the H-transfer step from adsorbed PH2 to the Pt(111) surface, PH2* → PH* + H* was studied in rev-vdW-DF2 (remark: not checked against measurements), where its surface reaction energy ΔE, each adsorbate in its own cell equals -0.70 eV.

the reaction Ru(acac)2(CO)2* → Ru(CH3C(O)CHC(CH2)O)(acac)(CO)2* + H* on Al/Ru-terminated RuAl(110) (acac: acetylacetonate) was studied in optB88-vdW//rev-vdW-DF2 (remark: this method puts whole depositions too far uphill), where its surface reaction energy ΔE, each adsorbate in its own cell equals -1.04 eV.

Within optB88-vdW//rev-vdW-DF2, the F-transfer step from adsorbed IrF3 to the Ir(100) surface, IrF3* → IrF2* + F* (remark: this method puts whole depositions too far uphill) is found to have a surface reaction energy ΔE, each adsorbate in its own cell of -0.54 eV.

Within rev-vdW-DF2, the decomposition of SiH3Br* into SiH2Br* and H* over Si/Ti-terminated TiSi2(131) in the C54 phase (lattice constants ordered a < b < c) (remark: not checked against measurements) is found to have a surface reaction energy ΔE, each adsorbate in its own cell of -0.33 eV.

Within r²SCAN+rVV10//rev-vdW-DF2, CH3NCH* → CH2NCH* + H* on Al/Cu-terminated η2-CuAl(001) (axes b < c < a) (remark: not checked against measurements) is found to have a surface reaction energy ΔE, each adsorbate in its own cell of 0.52 eV.

Within HSE06-D3(BJ)//r²SCAN+rVV10, the reaction O-H* + InCp → O-In* + CpH (first ligand exchange) on hydroxylated rutile SnO2(110), with 4.7 terminal OH and 4.7 bridging OH per nm² (1.29 nm² cell) (remark: not checked against measurements; its electronic state is in doubt; sensitive to the slab's thickness) is found to have a ΔE_rxn from the separated reactants to the separated products of -0.39 eV, an energy change from separated reactants to products still adsorbed on the surface of -0.94 eV and a desorption energy E_des (gaseous product) of 0.55 eV.

the fragmentation of adsorbed SiI2OH into SiI2 and OH adspecies on Si-terminated Mo5Si3(110) was studied in RPBE//rev-vdW-DF2 (remark: not checked against measurements), where its surface reaction energy ΔE, each adsorbate in its own cell equals -0.14 eV.

Within r²SCAN+rVV10//rev-vdW-DF2, the dissociation of adsorbed CoCl2 into adsorbed CoCl and Cl on Al/Co-terminated CoAl(110) with 14.3 preadsorbed Al atoms per nm² (slab cell with a surface area of 0.91 nm²) (remark: this method puts whole depositions too far uphill; an adsorbed state may be short-lived; it may split as it lands; the surface itself rearranges; the slab's lower magnetic state isn't used; may be off by tenths of an eV, from the treatment of spin) is found to have a surface reaction energy ΔE, each adsorbate in its own cell of 0.15 eV.

Within r²SCAN+rVV10//rev-vdW-DF2, the reaction SiH3CH3* → CH3* + SiH3* on Ni-terminated δ-Ni2Si(100) (axes b < a < c) precovered with 2.9 CH2CHCH2 per nm² (1.05 nm² cell) (remark: not checked against measurements; the layer rearranges into a higher form than its reference, and a lower one may exist) is found to have a surface reaction energy ΔE, each adsorbate in its own cell of 0.28 eV.

Within RPBE//rev-vdW-DF2, the reaction SiH3Cl* → SiH2Cl* + H* on Ni/Si-terminated NiSi(111) precovered with 1.7 CH2CHCH2 per nm² (1.16 nm² cell) (remark: not checked against measurements) is found to have a surface reaction energy ΔE, each adsorbate in its own cell of -1.22 eV.

Within optB88-vdW//rev-vdW-DF2, H2* → 2 H* on Al/Ni-terminated NiAl(110) with 7.5 I atoms per nm² preadsorbed (slab cell with a surface area of 0.94 nm²) (remark: not checked against measurements) is found to have a surface reaction energy ΔE, each adsorbate in its own cell of 0.15 eV.

the reaction Al(CH3CH(CH2)CH3)2(N(CH3)2)* → Al(CH3CH(CH2)CH3)(N(CH3)2)* + CH3CH(CH2)CH3* on Al-terminated D023-ZrAl3(110) was studied in rev-vdW-DF2 (remark: this method puts whole depositions too far uphill), where its surface reaction energy ΔE, each adsorbate in its own cell equals -0.42 eV.

the reaction NH* → H* + N* on Al/Cu-terminated θ-CuAl2(101) was studied in RPBE//rev-vdW-DF2 (remark: not checked against measurements; the surface itself rearranges), where its surface reaction energy ΔE, each adsorbate in its own cell equals 0.26 eV.

the reaction MoO2(HBr)(NH)Br* → MoO2(NH)Br* + HBr* on Mo/N-terminated β-Mo2N(001) was studied in rev-vdW-DF2 (remark: this method puts whole depositions too far uphill; the program warned about an electronic state), where its surface reaction energy ΔE, each adsorbate in its own cell equals -0.18 eV.

The reaction Ga-O + H2 → Ga-H + H-O of one molecule with one Ga-O bond in a-Ga2O3 (at a typical 1.92 Å bond making Ga–O–Ga angles of 113° and 115°, target Ga bonded to 5 O, leaving O to 3 Ga) was studied in r²SCAN on r²SCAN+rVV10 geometries (remark: the same calculation in r2SCAN+rVV10 missed its lab check on reaction energies; a learned potential made the glass; other bonds change too; the search is unsure in glasses with a metal; reducing the cations instead may be far more favourable), where its ΔE_rxn (vs. free molecule + empty glass, negative = favourable) equals 1.13 eV.

The etch step (*Ge)(*Si)(*SiCl)GeCl + H(g) → (*Ge)(*SiCl)GeHCl + *Si• (H• breaking the Ge-Si back bond, from the Ge side) on (2×1)-reconstructed Si0.5Ge0.5(100) surface with each dimer atom terminated by one chlorine atom (at a site with one Ge that starts bonded to Cl at 2.16, Si at 2.41, Si at 2.47 and Ge at 2.44 Å, whose 2.41 Å bond breaks, 1.22 nm² cell) was studied in r²SCAN+rVV10 (remark: not checked against measurements; one random arrangement of the alloy; other bonds change too), where its reaction energy from separated reactants to product equals -0.91 eV.

Within ωB97M-V//r²SCAN+rVV10, the reaction O-InMe(dmp)* + O3 → O-In(dmp)(OOOMe)* (oxidant's insertion; following O-H* + InMe2(dmp) → O-InMe(dmp)* + CH4; the grafted In is bonded to one O of the surface; dmp = 3-dimethylaminopropyl) on α-cristobalite SiO2(101) with 4.9 single silanols per nm² (1.63 nm² cell) (remark: not checked against measurements) is found to have a reaction energy relative to the separated reactants of -3.19 eV.

The etch step ClF(g) → Cl (on the site's neighbour Si and a further Si) + F (on the site's own Si), with the surface's Si-Si parted, and Si-Cl formed (the first reaction of ClF near the Si-Si dimer bond of (*Si)2(*SiCl)SiCl) on chlorine-passivated Si(100)-2×1 surface with one chlorine atom on each dimer atom (A_cell = 1.18 nm²) was studied in RPBE//r²SCAN+rVV10 (remark: not checked against measurements; a ligand bridges two atoms, which the equation doesn't show), where its reaction energy from separated reactants to product equals -1.44 eV.

Within RPBE//r²SCAN+rVV10, the ligand transfer Cl* + CH3COOH → CH3COO* + HCl, which hands CH3COO to a top Cu atom (originally bonded to 3 Cl) on CuCl(110) surface (1.60 nm² slab cell) (remark: not checked against measurements; the ligand ends on another atom; the product has a lower form; the whole slab distorted, so it may not be the real surface) is found to have a ΔE_rxn (separated reactants → separated products) of 0.98 eV.

Within r²SCAN+rVV10, the ligand transfer O* + NbCl5 → O-NbCl4* + Cl*, which hands Cl to a top Y atom (originally bonded to 5 O) on bare bixbyite-type Y2O3(111) (1.94 nm² slab cell) (remark: not checked against measurements; the ligand ends on another atom) is found to have a reaction energy from the separated reactants to the product of -4.32 eV and a ΔE (separated reactants → product, best site) of -4.86 eV.

Within optB88-vdW//rev-vdW-DF2, the reaction SiHCl2* → SiCl2* + H* on Si-terminated HfSi(210) (axes b < c < a) (remark: not checked against measurements) is found to have a surface reaction energy ΔE, each adsorbate in its own cell of 0.26 eV.

the reaction Hf(CH3O)(MeCp)2(NH2)* → Hf(CH3OH)(MeCp)2(NH)* on Hf/N-terminated HfN(100) was studied in optB88-vdW//rev-vdW-DF2 (remark: this method puts whole depositions too far uphill; a pose with a barely broken bond is lower), where its surface reaction energy ΔE, each adsorbate in its own cell equals 2.05 eV.

the reaction Al(dmap)(CH3)* → Al(CH3)* + dmap* on Al-terminated Ni2Al3(10-11) (dmap: 1-dimethylamino-2-propoxide) was studied in RPBE//rev-vdW-DF2 (remark: this method puts whole depositions too far uphill), where its surface reaction energy ΔE, each adsorbate in its own cell equals -0.26 eV.

Within r²SCAN+rVV10//rev-vdW-DF2, the H-transfer step from adsorbed C2H6 to the W(110) surface, C2H6* → C2H5* + H* (remark: not checked against measurements) is found to have a surface reaction energy ΔE, each adsorbate in its own cell of -1.10 eV.

The ligand transfer F* + AlH(CH3)2 → H* + AlF(CH3)2, which hands H to a top In atom (originally bonded to 3 O and 3 F) on fluorinated (111) facet of bixbyite In2O3 carrying 3.4 F per square nanometre (1.78 nm² slab cell) was studied in HSE06-D3(BJ)//r²SCAN+rVV10 (remark: not checked against measurements), where its ΔE_rxn (separated reactants → separated products) equals -0.39 eV, its reaction energy with products still adsorbed, relative to the separated reactants equals -1.87 eV and its desorption energy of the product molecule equals 1.48 eV.

Within r²SCAN+rVV10//rev-vdW-DF2, the reaction WCl6* + Si* → WCl5* + SiCl* on Si-terminated tetragonal WSi2(112) precovered with 14.5 Si per nm² (slab cell with a surface area of 1.24 nm²) (remark: this method puts whole depositions too far uphill; the layer rearranges into a lower form than its reference; an adsorbed state may be short-lived; the surface itself rearranges; the search may have missed a lower arrangement of the layer) is found to have a surface reaction energy ΔE, each adsorbate in its own cell of -1.56 eV.

Within optB88-vdW//rev-vdW-DF2, breakdown of SiF3CH3 already adsorbed on Si/Ti-terminated Ti5Si3(0001) into CH3* and SiF3* (remark: not checked against measurements; the program warned about an electronic state) is found to have a surface reaction energy ΔE, each adsorbate in its own cell of -0.92 eV.

Within rev-vdW-DF2, the reaction Si3H8* → SiH3SiH2* + SiH3* on Ru/Si-terminated CsCl-type RuSi(110) precovered with 7.2 Cl per nm² (slab cell with a surface area of 0.97 nm²) (remark: not checked against measurements; the surface itself rearranges; the layer rearranges into a higher form than its reference, and a lower one may exist; it may split as it lands; an adsorbate has partly split) is found to have a surface reaction energy ΔE, each adsorbate in its own cell of 0.00 eV.

the reaction H2* → 2 H* on Al-terminated Al3Ti(110) precovered with 21.4 H per nm² (1.4 nm² cell) was studied in rev-vdW-DF2 (remark: not checked against measurements; the surface itself rearranges), where its surface reaction energy ΔE, each adsorbate in its own cell equals 0.33 eV.

The etch step (*Ge)(*GeH)GeCl2 + Cl(g) → Ge-Cl-Ge, with the radical bridging the two atoms whose bond has parted (Cl• breaking the Ge-Ge chain bond; once the site has reacted with 1 HCl) on Ge(110), with one H on each top Ge atom (1.36 nm² cell) was studied in HSE06-D3(BJ)//r²SCAN+rVV10 (remark: not checked against measurements; other bonds change too; without the halogen atom's spin-orbit coupling), where its reaction energy from the separated reactants to the product equals -2.19 eV.

Within PBE0-D3(BJ) on r²SCAN+rVV10 geometries, the reaction Ti-O + NH3 → Ti-NH2 + H-O of one molecule with one Ti-O bond in a-TiSi2O6 (single 1.82 Å bond picked for low TS energy, attacked Ti 4-fold coordinated by O, leaving O 2-fold coordinated by Ti, bond angle at that O 131°) (remark: the same calculation in r2SCAN+rVV10 missed its lab check on reaction energies; a learned potential made the glass; other bonds change too; the search is unsure in glasses with a metal) is found to have a ΔE_rxn (vs. free molecule + empty glass, negative = favourable) of -0.11 eV.

the decomposition of HCHO* to CH2* + O* on the (0001) surface of ruthenium precovered with ethylbenzene at 1.3 molecules per square nanometer (1.59 nm² cell, PhEt: ethylbenzene) was studied in r²SCAN+rVV10//rev-vdW-DF2 (remark: not checked against measurements), where its surface reaction energy ΔE, each adsorbate in its own cell equals -1.15 eV.